Relaxed structures from a DFT study of an In vacancy near the interface of HfO2 on In-terminated InAs(001)

They can include metastable forms and reference structures, such as a clean host or a free molecule. Learned potentials proposed many of the starting structures, and made any amorphous part.

A periodic cell (As40H2Hf42In47O95, net moment 1 μB), relaxed in HSE06:
226
Lattice="12.2171 0 0 0 12.2171 0 -0.5656 0.4822 28.2393" pbc="T T T"
O 3.003 3.514 0.053
In 11.975 2.674 0.216
In 6.203 3.27 0.399
In 8.63 6.969 0.394
In 9.334 11.879 0.47
In 2.854 0.137 0.677
In 2.699 6.737 0.837
As 1.809 4.219 1.184
As 10.636 8.084 1.613
As 4.606 1.723 1.821
As 7.504 5.015 1.815
As 7.391 10.774 1.782
As 10.333 1.633 1.884
As 4.528 8.136 1.938
As 1.374 10.755 2.093
In 9.024 9.301 3.348
In 6.083 0.19 3.383
In 12.003 0.175 3.385
In 2.982 3.205 3.368
In 5.889 6.391 3.398
In 9.051 3.444 3.468
In 2.876 9.294 3.681
As 10.793 5.05 4.59
As 1.163 7.569 4.652
As 1.354 1.742 4.848
As 7.515 1.792 4.883
As 4.37 4.833 4.891
As 7.508 7.82 4.909
As 10.494 10.859 4.907
As 4.488 10.962 4.936
In 11.993 3.386 6.263
In 9.126 6.21 6.28
In -0.087 9.229 6.272
In 2.877 0.232 6.405
In 9.009 0.21 6.418
In 5.924 3.287 6.388
In 2.752 6.387 6.355
In 5.996 9.38 6.43
As 10.589 1.752 7.849
As 1.379 10.818 7.846
As 4.381 1.774 7.924
As 1.319 4.799 7.928
As 7.482 4.826 7.859
As 4.409 7.823 7.871
As 10.534 7.81 7.871
As 7.517 10.883 7.977
In 9.025 3.278 9.321
In -0.156 12.345 9.339
In 5.895 0.192 9.394
In 2.845 3.295 9.447
In 5.926 6.32 9.411
In 2.91 9.334 9.424
In -0.19 6.342 9.463
In 9.045 9.279 9.46
As 7.482 1.753 10.797
As 1.3 1.692 10.889
As 10.44 4.822 10.951
As 4.348 4.865 10.98
As 7.448 7.795 11.011
As 1.364 7.861 11.021
As 10.679 10.739 10.95
As 4.445 10.834 10.959
In 8.984 12.3 12.15
In 6.005 3.326 12.304
In 11.947 3.215 12.364
In 2.84 12.372 12.358
In 8.945 6.29 12.59
In 2.82 6.359 12.61
In 5.971 9.342 12.57
In 0.003 9.367 12.728
As 4.499 1.699 13.659
As 10.252 1.701 13.727
As 7.712 10.853 13.888
As 1.257 4.624 13.998
As 7.349 4.706 14.127
As 10.592 7.683 14.156
As 4.319 7.958 14.172
As 1.531 11.063 14.219
In 5.984 12.372 15.114
In 3.083 3.185 15.22
In 11.84 0.419 15.288
In 8.549 2.749 15.475
In 11.539 5.563 15.505
In 5.587 6.085 15.495
In 9.377 9.519 15.597
In 3.236 9.718 15.933
O 11.073 10.799 16.026
O 10.113 4.143 16.112
O 3.919 4.902 16.092
O 5.15 10.824 16.218
O 6.667 1.698 16.442
O 2.71 1.754 16.611
O -0.159 1.958 16.803
H 8.274 9.301 16.903
O 9.394 1.736 17.184
O 1.579 9.265 17.304
O 10.931 8.338 17.613
O 11.79 5.365 17.698
O 5.623 6.329 17.653
O 8.437 6.524 17.661
Hf -0.276 10.095 17.718
Hf 10.714 3.227 17.816
O 4.126 9.06 17.809
Hf 1.451 1.688 18.032
Hf 3.875 5.299 18.095
Hf 5.681 10.364 18.166
Hf 5.837 1.818 18.267
O 0.803 11.935 18.307
O 4.706 3.375 18.351
Hf 10.242 6.71 18.497
O 7.536 11.392 18.509
O 4.911 12.288 18.497
O 2.289 3.928 18.588
O 10.121 10.902 18.597
O 2.287 6.54 18.693
Hf 9.076 0.499 18.781
Hf 7.088 6.806 18.995
O 6.917 8.882 18.967
O 9.736 4.576 19.145
Hf 2.577 8.672 19.077
O 0.111 3.085 19.202
O 7.546 2.02 19.267
Hf 0.772 5.16 19.447
O 10.027 2.113 19.64
O 2.602 1.301 19.685
O 0.47 9.603 19.669
Hf 8.643 9.96 19.7
O 2.902 10.58 19.773
O 9.01 7.767 19.864
O 11.741 6.842 19.986
O 4.349 5.135 20.091
O 7.227 5.077 20.097
Hf 3.485 3.229 20.243
O 4.312 7.905 20.199
O 5.34 10.449 20.231
Hf 8.454 3.5 20.311
O 5.044 1.884 20.44
Hf 1.213 11.488 20.385
Hf 4.232 12.12 20.453
O 11.733 12.523 20.587
O 9.001 11.839 20.716
O 2.125 4.92 21.025
Hf 11.524 2.373 21.1
O 1.814 7.835 21.129
O 10.208 9.531 21.224
Hf -0.077 8.408 21.255
O -0.31 4.523 21.39
Hf 3.449 6.517 21.464
O 6.85 7.304 21.474
Hf 5.591 8.906 21.495
O 7.66 9.762 21.682
O 2.635 12.173 21.821
O 1.207 2.53 21.866
O 5.783 12.324 21.912
O 9.7 3.232 21.978
O 6.949 3.292 22.034
Hf 8.851 7.958 22.002
O 8.841 5.857 22.072
Hf 10.557 11.505 22.07
O 0.38 10.441 22.163
O 3.728 2.909 22.292
Hf 6.87 5.304 22.342
Hf 5.506 1.945 22.592
O 4.979 5.636 22.595
O 10.829 7.452 22.647
O 11.157 1.166 22.702
Hf 10.538 5.095 22.794
O 4.171 8.09 22.769
Hf 1.392 4.46 22.9
Hf 2.326 1.446 23.209
O 5.592 10.073 23.248
Hf 7.142 11.389 23.153
O 2.741 5.827 23.391
O 9.021 12.24 23.387
O 0.049 5.636 23.811
Hf 9.801 1.939 23.957
O 8.578 8.055 23.965
O 10.822 10.598 24.046
O 4.083 1.049 24.091
O 6.709 1.056 24.076
O 11.057 3.516 24.111
Hf 0.709 10.576 24.349
O 1.024 12.629 24.331
O 1.889 3.162 24.358
O 6.805 5.293 24.382
Hf 4.511 6.096 24.538
Hf 4.237 9.226 24.55
O 9.802 5.739 24.679
O 0.376 8.579 24.705
O 2.727 10.561 24.695
Hf 10.569 7.838 24.795
O 8.371 3.015 24.903
O 7.741 10.536 24.959
O 5.728 7.778 25.054
O 3.179 7.625 25.297
O 10.611 0.929 25.497
Hf 11.541 4.815 25.701
Hf 7.451 8.578 25.702
Hf 9.597 11.184 25.662
O 4.115 4.6 25.775
Hf 8.249 4.874 25.889
Hf 7.014 1.783 25.953
O 9.651 9.116 26.033
O 5.017 10.417 26.046
Hf 3.904 12.223 25.978
O 1.327 5.338 26.117
Hf 1.32 7.367 26.121
Hf 0.316 0.999 26.242
O 11.505 6.826 26.242
Hf 2.435 3.642 26.311
O 0.222 11.112 26.295
O 2.421 1.452 26.5
O 0.207 3.102 26.516
O 8.056 6.754 26.62
O 8.231 0.461 26.661
O 5.292 1.203 26.661
O 6.954 3.586 27.017
O 10.006 4.338 26.962
H 2.809 6.697 27.491
O 6.89 8.921 27.627
O 0.973 8.492 27.749
O 10.103 11.153 27.676
O 3.483 11.49 27.838
O 0.284 1.167 28.224
In 5.168 10.123 28.221
In -0.306 10.152 28.208

A periodic cell (As40H2Hf42In47O95, charge -1), relaxed in HSE06:
226
Lattice="12.2171 0 0 0 12.2171 0 -0.5656 0.4822 28.2393" pbc="T T T"
O 2.996 3.511 0.054
In 11.969 2.667 0.208
In 6.212 3.253 0.436
In 8.726 7.028 0.35
In 12.091 9.269 0.388
In 9.306 11.873 0.553
In 2.807 0.085 0.672
In 2.676 6.738 0.862
As 1.802 4.21 1.192
As 4.582 1.68 1.81
As 7.532 5.029 1.781
As 7.379 10.726 1.831
As 10.36 1.631 1.917
As 10.704 7.582 1.895
As 4.529 8.128 1.946
As 1.346 10.708 2.09
In 9.106 9.195 3.265
In 12.033 0.148 3.409
In 6.075 0.174 3.388
In 2.989 3.181 3.364
In 9.053 3.463 3.448
In 5.915 6.373 3.384
In 2.875 9.306 3.689
As 10.805 5.024 4.625
As 1.187 7.553 4.669
As 1.364 1.734 4.87
As 7.527 1.785 4.87
As 4.384 4.817 4.882
As 7.526 7.816 4.896
As 10.488 10.817 4.881
As 4.498 10.949 4.96
In 11.985 3.357 6.284
In 9.121 6.201 6.277
In -0.084 9.217 6.264
In 2.886 0.22 6.415
In 9.013 0.18 6.388
In 5.937 3.271 6.378
In 2.775 6.367 6.358
In 6.016 9.356 6.422
As 10.586 1.711 7.854
As 4.395 1.765 7.928
As 1.33 4.782 7.933
As 7.488 4.809 7.864
As 4.427 7.807 7.876
As 10.541 7.796 7.872
As 1.384 10.802 7.85
As 7.528 10.869 7.975
In 9.034 3.258 9.315
In -0.149 12.325 9.345
In 5.91 0.18 9.39
In 2.858 3.286 9.447
In 5.941 6.306 9.413
In 2.923 9.32 9.418
In -0.176 6.332 9.457
In 9.058 9.27 9.456
As 7.491 1.742 10.802
As 1.312 1.682 10.886
As 10.451 4.81 10.945
As 4.359 4.857 10.984
As 7.46 7.788 11.013
As 1.376 7.853 11.021
As 10.685 10.727 10.959
As 4.458 10.824 10.957
In 8.993 12.291 12.155
In 6.013 3.317 12.304
In 11.963 3.21 12.357
In 2.856 12.367 12.352
In 8.962 6.284 12.584
In 2.834 6.354 12.608
In 5.986 9.339 12.571
In 0.018 9.364 12.727
As 4.507 1.696 13.662
As 10.267 1.7 13.72
As 7.722 10.849 13.898
As 1.272 4.622 13.996
As 7.35 4.713 14.122
As 10.608 7.679 14.149
As 4.331 7.955 14.173
As 1.548 11.062 14.214
In 5.994 12.372 15.119
In 3.096 3.188 15.224
In 11.859 0.422 15.281
In 8.565 2.77 15.457
In 11.561 5.573 15.502
In 5.595 6.089 15.508
In 9.398 9.51 15.6
In 3.245 9.715 15.933
O 11.102 10.788 15.996
O 10.131 4.157 16.097
O 3.93 4.902 16.102
O 5.147 10.829 16.219
O 6.66 1.701 16.442
O 2.723 1.76 16.616
O -0.149 1.957 16.799
H 8.287 9.282 16.895
O 9.399 1.762 17.155
O 1.591 9.259 17.295
O 10.939 8.337 17.599
O 11.8 5.37 17.694
O 5.63 6.333 17.66
O 8.438 6.527 17.657
Hf -0.261 10.097 17.704
Hf 10.725 3.238 17.808
O 4.133 9.058 17.808
Hf 1.46 1.688 18.033
Hf 3.884 5.301 18.11
Hf 5.679 10.371 18.169
Hf 5.834 1.817 18.267
O 0.821 11.933 18.289
O 4.712 3.379 18.363
Hf 10.246 6.713 18.49
O 10.125 10.9 18.534
O 7.535 11.398 18.458
O 4.908 12.291 18.506
O 2.299 3.935 18.6
Hf 9.076 0.503 18.738
O 2.297 6.546 18.693
O 6.926 8.892 18.947
Hf 7.096 6.817 19.002
O 9.738 4.582 19.133
Hf 2.585 8.677 19.082
O 0.119 3.093 19.19
O 7.549 2.021 19.253
Hf 0.78 5.169 19.45
O 10.034 2.117 19.618
O 2.61 1.304 19.686
O 0.481 9.609 19.653
Hf 8.654 9.966 19.667
O 2.914 10.586 19.776
O 9.01 7.764 19.856
O 11.743 6.851 19.977
O 4.355 5.14 20.104
O 7.232 5.08 20.096
O 4.321 7.919 20.206
O 5.356 10.459 20.238
Hf 3.488 3.23 20.262
Hf 8.455 3.5 20.297
Hf 1.222 11.492 20.384
O 5.051 1.885 20.453
Hf 4.244 12.126 20.47
O 9.021 11.834 20.624
O 11.751 12.544 20.556
O 2.13 4.944 21.029
Hf 11.539 2.381 21.087
O 1.813 7.848 21.118
Hf -0.08 8.425 21.246
O 10.217 9.541 21.175
O -0.305 4.534 21.376
Hf 3.452 6.538 21.471
O 6.852 7.32 21.466
Hf 5.602 8.927 21.517
O 7.675 9.779 21.674
O 1.236 2.552 21.84
O 2.639 12.181 21.824
O 5.776 12.324 21.95
O 9.704 3.243 21.953
O 6.955 3.297 22.041
Hf 8.85 7.986 21.996
Hf 10.537 11.53 22.028
O 8.834 5.876 22.075
O 0.377 10.449 22.141
O 3.749 2.924 22.306
Hf 6.871 5.312 22.348
Hf 5.517 1.944 22.62
O 4.986 5.683 22.608
O 10.825 7.47 22.633
O 11.195 1.178 22.69
Hf 10.539 5.116 22.779
O 4.147 8.13 22.769
Hf 1.39 4.479 22.899
Hf 2.327 1.46 23.21
Hf 7.157 11.407 23.226
O 8.976 12.353 23.186
O 5.623 10.055 23.287
O 2.741 5.841 23.391
O 0.044 5.657 23.799
Hf 9.776 1.957 23.899
O 8.575 8.08 23.963
O 10.75 10.616 23.963
O 4.081 1.056 24.096
O 6.705 1.051 24.127
O 11.053 3.534 24.077
O 1.042 0.421 24.331
O 1.883 3.176 24.349
Hf 0.638 10.591 24.334
O 6.804 5.292 24.384
Hf 4.497 6.114 24.556
Hf 4.205 9.239 24.563
O 9.794 5.74 24.666
O 0.348 8.589 24.716
Hf 10.557 7.835 24.797
O 2.674 10.55 24.75
O 8.371 3.015 24.909
O 7.847 10.588 24.98
O 5.714 7.795 25.069
O 3.158 7.634 25.314
O 10.569 0.985 25.467
Hf 11.531 4.814 25.688
Hf 7.447 8.632 25.684
O 4.095 4.608 25.774
Hf 9.765 11.184 25.808
Hf 8.24 4.885 25.894
Hf 7.062 1.769 26.003
O 5.032 10.432 26.034
Hf 3.912 12.242 25.989
O 1.314 5.35 26.12
O 9.684 9.099 26.07
O -0.101 11.155 26.145
Hf 0.283 0.988 26.221
O 11.489 6.818 26.243
Hf 1.286 7.389 26.16
Hf 2.415 3.646 26.315
O 2.406 1.445 26.491
O 0.193 3.103 26.496
O 8.055 6.783 26.587
O 8.288 0.457 26.731
O 5.315 1.203 26.675
O 6.965 3.583 27.036
O 10.001 4.347 26.955
H 2.783 6.731 27.501
O 6.926 8.96 27.618
O 0.886 8.467 27.811
O 10.09 11.107 27.826
O 3.489 11.486 27.835
O 0.277 1.172 28.201
In 5.179 10.126 28.224

A periodic cell (As40H2Hf42In47O95, charge -2, net moment 1 μB), relaxed in HSE06:
226
Lattice="12.2171 0 0 0 12.2171 0 -0.5656 0.4822 28.2393" pbc="T T T"
In 5.719 9.608 0.014
O 1.13 0.669 0.064
In 5.923 3.273 0.292
In 8.547 6.875 0.415
In 0.371 2.645 0.547
In 9.376 11.927 0.489
In 2.67 6.426 0.861
In 2.956 12.185 0.951
As 10.568 8.053 1.566
As 10.504 1.654 1.817
As 7.434 4.868 1.771
As 7.397 10.803 1.784
As 4.482 7.997 1.878
As 4.604 1.674 2.006
As 1.073 4.706 2.03
As 1.308 10.619 2.172
In 2.898 3.273 3.298
In 8.998 9.275 3.329
In 11.983 0.133 3.435
In 9.1 3.382 3.373
In 5.907 6.33 3.369
In 6.061 0.125 3.488
In 2.884 9.137 3.666
As 10.768 4.994 4.626
As 1.151 7.474 4.711
As 1.377 1.697 4.859
As 7.572 1.751 4.888
As 4.387 4.781 4.893
As 7.507 7.767 4.907
As 10.484 10.791 4.934
As 4.467 10.833 4.97
In 11.994 3.313 6.249
In 9.098 6.143 6.292
In -0.082 9.173 6.289
In 2.876 0.166 6.391
In 9.017 0.162 6.432
In 5.945 3.236 6.36
In 2.781 6.306 6.372
In 5.996 9.296 6.449
As 4.387 1.723 7.908
As 10.59 1.706 7.875
As 1.31 4.738 7.94
As 7.458 4.777 7.89
As 4.404 7.764 7.91
As 10.517 7.759 7.882
As 1.375 10.777 7.867
As 7.512 10.832 7.987
In 9.023 3.238 9.326
In 2.849 3.241 9.436
In 5.918 6.269 9.44
In 2.906 9.295 9.434
In -0.156 12.305 9.354
In 5.892 12.37 9.388
In -0.189 6.301 9.456
In 9.044 9.238 9.466
As 7.476 1.715 10.804
As 1.301 1.657 10.901
As 4.331 4.819 10.998
As 10.436 4.792 10.957
As 1.354 7.827 11.033
As 7.441 7.764 11.028
As 10.67 10.706 10.966
As 4.442 10.805 10.967
In 8.976 12.267 12.162
In 6.004 3.295 12.307
In 11.946 3.189 12.363
In 2.843 12.344 12.367
In 2.813 6.331 12.617
In 8.946 6.265 12.594
In 5.971 9.325 12.578
In -0.003 9.343 12.735
As 4.499 1.675 13.668
As 10.241 1.686 13.728
As 7.715 10.825 13.908
As 1.245 4.604 14.003
As 7.347 4.685 14.126
As 10.584 7.667 14.164
As 4.308 7.95 14.172
As 1.519 11.051 14.227
In 5.995 12.363 15.122
In 3.078 3.168 15.216
In 11.835 0.425 15.298
In 8.54 2.731 15.485
In 11.529 5.552 15.507
In 5.592 6.082 15.482
In 9.389 9.491 15.635
In 3.23 9.725 15.936
O 11.063 10.808 16.03
O 10.095 4.139 16.11
O 3.915 4.901 16.052
O 5.146 10.826 16.221
O 6.676 1.692 16.445
O 2.682 1.73 16.591
O -0.167 1.977 16.795
H 8.248 9.309 16.909
O 9.398 1.731 17.19
O 1.562 9.281 17.304
O 5.612 6.339 17.631
O 10.915 8.355 17.592
O 11.781 5.381 17.683
O 8.43 6.548 17.651
Hf -0.286 10.117 17.732
Hf 10.702 3.236 17.822
O 4.112 9.076 17.804
Hf 1.44 1.701 18.029
Hf 3.853 5.302 18.059
Hf 5.665 10.379 18.179
Hf 5.835 1.827 18.278
O 4.689 3.372 18.302
O 0.778 11.955 18.311
O 2.268 3.936 18.543
Hf 10.233 6.731 18.498
O 7.522 11.41 18.522
O 4.898 12.302 18.495
O 10.105 10.907 18.603
O 2.284 6.556 18.688
Hf 9.068 0.51 18.8
Hf 7.073 6.822 18.983
O 6.903 8.901 18.97
O 9.74 4.597 19.136
Hf 2.559 8.698 19.079
O 0.099 3.102 19.201
O 7.55 2.038 19.267
Hf 0.757 5.17 19.441
O 10.023 2.132 19.641
O 2.604 1.33 19.671
O 0.45 9.623 19.67
Hf 8.625 9.975 19.721
O 2.883 10.61 19.759
O 9.008 7.797 19.85
O 4.34 5.141 20.026
O 11.741 6.864 19.973
O 7.228 5.087 20.053
Hf 3.473 3.237 20.224
O 4.309 7.945 20.183
O 5.319 10.471 20.238
Hf 8.46 3.518 20.318
O 5.046 1.905 20.416
Hf 1.196 11.498 20.414
Hf 4.218 12.147 20.462
O 11.723 12.539 20.602
O 9 11.857 20.726
O 2.125 4.907 20.979
Hf 11.516 2.396 21.116
O 1.811 7.875 21.095
O 10.2 9.546 21.235
Hf -0.087 8.429 21.267
O -0.307 4.553 21.4
Hf 3.432 6.528 21.397
O 6.855 7.321 21.444
Hf 5.592 8.923 21.501
O 7.649 9.777 21.684
O 2.618 12.194 21.815
O 1.193 2.53 21.853
O 5.786 12.357 21.903
O 6.951 3.305 22.009
O 9.709 3.267 21.975
O 8.853 5.87 22.033
Hf 8.853 7.967 22.011
Hf 10.547 11.525 22.098
O 0.369 10.443 22.167
O 3.714 2.909 22.261
Hf 6.87 5.322 22.306
O 4.961 5.621 22.47
Hf 5.495 1.966 22.601
O 10.839 7.464 22.647
O 11.119 1.192 22.705
Hf 10.528 5.103 22.83
O 4.207 8.061 22.774
Hf 1.384 4.491 22.883
Hf 2.304 1.471 23.244
O 5.559 10.108 23.235
Hf 7.12 11.42 23.194
O 2.698 5.912 23.284
O 9.005 12.254 23.408
O 0.046 5.621 23.853
Hf 9.815 1.937 24.033
O 8.575 8.095 23.958
O 4.087 1.056 24.062
O 6.679 1.06 24.094
O 10.824 10.641 24.065
O 11.033 3.521 24.16
O 0.966 0.426 24.325
O 1.848 3.186 24.308
O 6.778 5.382 24.299
Hf 4.517 6.169 24.392
Hf 0.7 10.592 24.397
O 9.786 5.783 24.649
Hf 4.23 9.258 24.57
O 0.356 8.591 24.729
O 2.724 10.602 24.692
Hf 10.566 7.827 24.811
O 8.323 3.025 24.858
O 5.731 7.832 25.047
O 7.726 10.56 24.987
O 3.16 7.654 25.271
O 4.096 4.568 25.37
O 10.645 0.93 25.539
Hf 7.444 8.591 25.729
Hf 9.595 11.201 25.693
Hf 11.498 4.794 25.78
Hf 8.203 4.884 25.883
Hf 7.001 1.816 25.972
O 9.655 9.131 26.037
Hf 3.894 12.252 26.001
Hf 1.323 7.352 26.146
O 4.999 10.417 26.066
O 1.322 5.32 26.224
Hf 0.386 1.021 26.298
O 2.436 1.482 26.334
Hf 2.542 3.692 26.273
O 11.497 6.817 26.256
O 0.269 11.126 26.341
O 0.208 3.101 26.642
O 8.023 6.772 26.604
O 8.245 0.5 26.673
O 5.287 1.211 26.677
O 9.88 4.417 26.876
O 6.861 3.628 26.961
H 2.816 6.699 27.482
O 6.866 8.901 27.652
O 10.129 11.167 27.689
O 0.985 8.441 27.771
O 3.435 4.006 27.948
O 3.492 11.503 27.863
In -0.303 10.075 28.216

A periodic cell (As40H2Hf42In47O95, charge -3), relaxed in HSE06:
226
Lattice="12.2171 0 0 0 12.2171 0 -0.5656 0.4822 28.2393" pbc="T T T"
O 1.089 0.611 0.018
In 5.685 9.54 0.018
In 5.947 3.272 0.348
In 12.078 9.19 0.337
In 8.65 6.942 0.379
In 0.334 2.556 0.575
In 9.297 11.874 0.582
In 3.124 5.669 0.716
In 2.869 12.081 0.938
As 7.507 4.862 1.756
As 4.48 7.746 1.791
As 7.344 10.701 1.829
As 4.552 1.609 1.944
As 10.499 1.574 1.882
As 10.649 7.553 1.877
As 1.161 4.586 2.006
As 1.272 10.52 2.186
In 9.068 9.157 3.237
In 2.902 3.151 3.365
In 9.104 3.349 3.372
In 5.993 6.293 3.39
In 6.028 0.077 3.455
In 12.014 12.263 3.483
In 2.87 8.965 3.556
As 10.793 4.925 4.649
As 1.143 7.373 4.728
As 1.381 1.615 4.922
As 7.555 1.698 4.867
As 4.419 4.728 4.884
As 7.558 7.746 4.925
As 4.442 10.717 4.895
As 10.466 10.708 4.926
In 11.996 3.253 6.282
In 9.121 6.104 6.292
In -0.072 9.115 6.271
In 5.955 3.183 6.36
In 2.811 6.245 6.367
In 6.003 9.257 6.418
In 2.905 12.268 6.378
In 9.007 12.319 6.401
As 10.578 1.638 7.877
As 4.396 1.653 7.894
As 7.475 4.729 7.887
As 4.422 7.726 7.903
As 10.536 7.715 7.892
As 1.378 10.711 7.874
As 1.329 4.692 7.95
As 7.51 10.788 7.981
In 9.034 3.194 9.326
In -0.146 12.257 9.348
In 2.869 3.185 9.424
In 5.94 6.235 9.428
In 2.923 9.246 9.433
In 5.91 12.333 9.388
In -0.166 6.264 9.459
In 9.053 9.203 9.456
As 7.485 1.682 10.813
As 1.31 1.619 10.895
As 4.344 4.786 10.983
As 10.448 4.761 10.954
As 7.45 7.739 11.028
As 1.367 7.798 11.041
As 10.674 10.673 10.968
As 4.454 10.772 10.966
In 8.99 12.241 12.171
In 6.014 3.274 12.302
In 11.967 3.166 12.355
In 2.864 12.322 12.361
In 8.965 6.247 12.587
In 2.838 6.304 12.612
In 5.99 9.31 12.581
In 0.013 9.33 12.732
As 4.507 1.664 13.67
As 10.256 1.677 13.722
As 7.728 10.807 13.922
As 1.262 4.586 13.998
As 7.347 4.685 14.117
As 10.599 7.659 14.158
As 4.316 7.941 14.171
As 1.534 11.044 14.222
In 6.015 12.364 15.125
In 3.1 3.171 15.222
In 11.858 0.434 15.296
In 8.561 2.756 15.466
In 11.557 5.56 15.502
In 5.604 6.087 15.489
In 9.422 9.477 15.654
In 3.239 9.726 15.935
O 11.097 10.804 16.003
O 10.115 4.158 16.097
O 3.925 4.908 16.06
O 5.142 10.84 16.223
O 6.672 1.702 16.443
O 2.704 1.746 16.608
O -0.152 1.99 16.795
H 8.264 9.297 16.913
O 9.409 1.768 17.161
O 1.573 9.288 17.3
O 5.619 6.356 17.632
O 8.435 6.557 17.642
O 10.922 8.368 17.574
O 11.793 5.393 17.681
Hf -0.269 10.134 17.724
Hf 10.716 3.259 17.819
O 4.114 9.09 17.806
Hf 1.45 1.714 18.036
Hf 3.859 5.324 18.068
Hf 5.658 10.402 18.184
Hf 5.832 1.844 18.274
O 4.697 3.397 18.312
O 0.801 11.966 18.294
Hf 10.24 6.746 18.488
O 10.11 10.921 18.54
O 7.52 11.427 18.463
O 4.893 12.324 18.506
O 2.28 3.962 18.556
O 2.292 6.58 18.691
Hf 9.065 0.526 18.755
Hf 7.085 6.841 18.984
O 6.903 8.921 18.951
O 9.745 4.617 19.13
Hf 2.562 8.722 19.09
O 7.553 2.059 19.249
O 0.11 3.124 19.198
Hf 0.766 5.197 19.45
O 10.025 2.15 19.623
O 2.608 1.356 19.684
O 0.463 9.644 19.662
Hf 8.632 9.991 19.684
O 9.004 7.802 19.834
O 2.895 10.635 19.772
O 7.227 5.099 20.046
O 4.348 5.17 20.034
O 11.746 6.893 19.96
Hf 3.485 3.263 20.238
O 4.309 7.982 20.192
O 5.338 10.504 20.247
Hf 8.46 3.534 20.308
O 5.055 1.929 20.425
Hf 1.205 11.522 20.42
Hf 4.233 12.176 20.482
O 11.742 0.367 20.562
O 9.009 11.862 20.627
O 2.132 4.94 20.989
Hf 11.532 2.419 21.108
O 1.808 7.899 21.094
O 10.208 9.566 21.185
Hf -0.092 8.462 21.27
O -0.304 4.586 21.392
Hf 3.436 6.564 21.406
O 6.851 7.342 21.434
Hf 5.605 8.959 21.517
O 7.663 9.796 21.664
O 2.624 12.228 21.829
O 1.21 2.578 21.862
O 5.775 12.386 21.945
O 6.961 3.325 22.021
O 9.715 3.283 21.963
O 8.841 5.887 22.028
Hf 8.847 7.998 21.996
Hf 10.516 11.573 22.048
O 0.367 10.482 22.141
O 3.736 2.938 22.277
Hf 6.864 5.344 22.313
O 4.957 5.662 22.486
Hf 5.509 1.987 22.637
O 10.823 7.473 22.618
O 11.167 1.213 22.697
Hf 10.528 5.139 22.823
O 4.2 8.097 22.779
Hf 1.38 4.533 22.894
Hf 2.32 1.513 23.247
O 8.94 12.406 23.176
O 2.695 5.946 23.29
O 5.575 10.12 23.252
Hf 7.133 11.457 23.271
O 0.042 5.655 23.861
O 8.565 8.129 23.945
Hf 9.774 1.986 23.95
O 10.736 10.703 23.963
O 4.085 1.092 24.092
O 11.026 3.557 24.139
O 6.668 1.071 24.161
O 1.01 0.476 24.34
O 1.859 3.243 24.342
O 6.768 5.408 24.303
Hf 4.501 6.228 24.407
Hf 0.611 10.631 24.371
O 9.769 5.799 24.637
O 0.3 8.619 24.647
Hf 4.19 9.306 24.578
Hf 10.544 7.841 24.802
O 2.652 10.615 24.752
O 8.31 3.045 24.872
O 7.833 10.634 24.999
O 5.718 7.882 25.059
O 3.137 7.698 25.265
O 4.077 4.613 25.396
O 10.58 1.037 25.502
Hf 7.447 8.67 25.71
Hf 11.484 4.812 25.787
Hf 9.78 11.236 25.848
Hf 8.186 4.92 25.887
Hf 7.047 1.821 26.032
O 5.009 10.463 26.049
Hf 3.899 12.303 26.037
O 9.686 9.138 26.053
O -0.128 11.231 26.147
O 11.473 6.832 26.247
Hf 1.254 7.471 26.176
Hf 0.34 1.057 26.254
Hf 2.53 3.752 26.285
O 1.31 5.356 26.296
O 2.443 1.554 26.392
O 8.025 6.823 26.57
O 5.303 1.251 26.716
O 0.178 3.12 26.655
O 8.29 0.509 26.756
O 9.863 4.456 26.875
O 6.856 3.648 26.98
H 2.76 7.019 27.439
O 0.817 8.694 27.572
O 6.904 8.947 27.639
O 10.084 11.109 27.848
O 3.491 11.487 27.86
O 3.447 4.334 28.012
